Simulation summary

1. orthorhombic As2 Ba1 F22 Xe5 (No. 69): HSE06 hybrid DFT calculated energy band gap 4.9 eV
2. Zr2CoRu5B2 (P4/mbm): r2SCAN meta-GGA calculated energy band gap 0.0 eV
3. tetragonal Hg1 Na2 S4 Sn1 (No. 121): r2SCAN meta-GGA magnetization M 0.0 μB/atom
4. trigonal barium metatantalate (No. 162): G0W0@r2SCAN (with r2SCAN's spin-orbit coupling added) calculated smallest direct gap from G0W0 with spin-orbit coupling 6.73 eV, calculated difference between the direct and fundamental band gaps (G0W0+SOC) 0.17 eV